First-principles data

Task: estimate the r2SCAN result for O_i (q = 0) in rhombohedral Ti6VMoC4 (R3m) (24 atoms per supercell).
Answer: DOS near E_F (about ±0.4 eV) 0.643 states/eV per atom

Q: What does AM05 give for TiWP2 (P-3m1)?
A: The DOS near E_F (about ±0.4 eV) is 0.464 states/eV per atom.

Task: estimate the vdW-DF3-opt1 result for trigonal RuNiCu8Al2 (P3m1).
Answer: DOS near E_F (about ±0.4 eV) 0.540 states/eV per atom

Task: estimate the PBEsol result for W_Sc in cubic ScFe4Ga (F-43m) (1 out of 4).
Answer: DOS near E_F (about ±0.4 eV) 0.829 states/eV per atom, spin polarisation in the vicinity of the Fermi level -4.95 %, net spin magnetisation per cell 23.19 Bohr magnetons and largest local spin magnetic moment μ_spin 1.734 Bohr magnetons

Task: estimate the SG4 result for Al_Ga (site 2 of 3) in tetragonal Y2RuNi3Ga4 (P-4m2) (1 out of 16).
Answer: DOS near E_F (about ±0.4 eV) 0.602 states/eV per atom

Q: What does r²SCAN+rVV10 give for rhombohedral Ti3Co4Zn (R-3m)?
A: The DOS near E_F (about ±0.4 eV) is 0.410 states/eV per atom, the spin polarisation in the vicinity of the Fermi level is 59.17 % and the largest local spin magnetic moment μ_spin is 1.135 Bohr magnetons.

Q: What does r²SCAN-L give for tetragonal In8N3As5 (I-4m2)?
A: The DOS near E_F (about ±0.4 eV) is 0.215 states/eV per atom.

Q: What does PBEsol give for an isolated sheet of TiSn2S6?
A: The DOS near E_F (about ±0.4 eV) is 0.262 states/eV per atom.

Task: estimate the optB88-vdW result for W_Y (17-fold site) in tetragonal YSi3 (I4/mmm) (1 out of 8).
Answer: DOS near E_F (about ±0.4 eV) 0.391 states/eV per atom

Task: estimate the HSE03 result for Mg_Sc in hexagonal ScIr3B2 (P6/mmm) (Mg doping level: 25%) (remark: doubtful: the cells may differ in a second way, such as a distortion that only some of them made, so their differences needn't come from the stated change).
Answer: DOS near E_F (about ±0.4 eV) 0.143 states/eV per atom

Task: estimate the PBEsol result for a neutral Sc-on-Bi antisite in Sc5Si2Bi (Fmmm) (32-atom cell).
Answer: DOS near E_F (about ±0.4 eV) 1.222 states/eV per atom

Task: estimate the PBEsol result for Ca2Zn2In (P4/mbm).
Answer: DOS near E_F (about ±0.4 eV) 0.579 states/eV per atom

Task: estimate the r²SCAN+SOC result for La_Ru (q = 0) in tetragonal SrCa2LaRu (P4/mmm) (30 atoms per supercell).
Answer: DOS near E_F (about ±0.4 eV) 0.832 states/eV per atom

Task: estimate the PBEsol result for a neutral P interstitial in Mo2P3 (P-6m2) (35-atom cell).
Answer: DOS near E_F (about ±0.4 eV) 0.355 states/eV per atom

Q: What does HSE06 give for Sn_Ti (site 1 of 4) in tetragonal Ti8CN4 (P-4m2) (1 out of 16)?
A: The DOS near E_F (about ±0.4 eV) is 0.384 states/eV per atom.

Q: What does PBEsol give for Ag2TeSeS (Cm)?
A: The DOS near E_F (about ±0.4 eV) is 0.381 states/eV per atom and the mixing energy relative to Ag2Te2S and Ag2Se2S in the C2/m structure is -0.888 meV per atom.

Q: What does r2SCAN give for Zn_Ir in B2 IrAl (1 out of 16)?
A: The DOS near E_F (about ±0.4 eV) is 0.203 states/eV per atom.

Task: estimate the r2SCAN result for a neutral Hf interstitial in CuHf2Bi3 (P-4m2) (24-atom cell).
Answer: DOS near E_F (about ±0.4 eV) 0.538 states/eV per atom

Q: What does HSE06 give for Ca2Cu3ZnGa4 (P-4m2)?
A: The DOS near E_F (about ±0.4 eV) is 0.360 states/eV per atom.

Q: What does HSE06 give for V_Ga (q = 0) in tetragonal YRu2Ga2B (P4/mmm) (24 atoms per supercell)?
A: The DOS near E_F (about ±0.4 eV) is 0.311 states/eV per atom.

Task: estimate the HSE06 result for Ba6Cu3Al2Ga19 (C2) (middle pair).
Answer: DOS near E_F (about ±0.4 eV) 0.288 states/eV per atom

Q: What does PBEsol give for N_C (q = 0) in monoclinic Sc4CN (C2/m) (36 atoms per supercell)?
A: The DOS near E_F (about ±0.4 eV) is 0.711 states/eV per atom.

Q: What does OFR2 give for Ag7Te3Se (Cm)?
A: The DOS near E_F (about ±0.4 eV) is 0.357 states/eV per atom.

Q: What does r2SCAN give for Se substituting for Te (site 3 of 3) in ZrTe3 (P21/m) (1 in 24)?
A: The DOS near E_F (about ±0.4 eV) is 0.265 states/eV per atom.